DFT results

We ran r2SCAN+rVV10 on InGa₃AlAs₂Sb₃ in Cm, monoclinic and found that its average volume per atom is 27.1 Å³ per atom.

We ran HSE06 hybrid DFT on Rb₅NaC₂O₆F₂ in Pm, monoclinic and found that its average volume per atom is 18.9 Å³ per atom.

When Y₄PbGe₇ in Cm, monoclinic is calculated with GGA-PBEsol, the average volume per atom is 21.5 Å³ per atom.

When CaAlGa₂ in Cmcm, orthorhombic is calculated with SevenNet-0 (machine-learned potential), the average volume per atom is 20.4 Å³ per atom.

We ran r2SCAN meta-GGA on Na₂YBiTeSe₃ in Pm, monoclinic and found that its average volume per atom is 27.9 Å³ per atom.

We ran DFT-LDA on SnGeSi in P3̄m1, trigonal and found that its average volume per atom is 25.2 Å³ per atom.

We ran r2SCAN+rVV10 on TaRh₅ in Cmmm, orthorhombic and found that its average volume per atom is 14.1 Å³ per atom.

When Cs₄Li₄Te₃S in I4mm, tetragonal is calculated with r2SCAN meta-GGA, the average volume per atom is 33.4 Å³ per atom.